Calculated properties

Ti₄CoNiCu₂ (space group P4mm, no. 99), 1 + 1 superlattice by PBE => magnetic moment 0.14 Bohr magnetons per atom
FeNiB₂ (space group Amm2, no. 38) by PBE => magnetic moment 0.28 Bohr magnetons per atom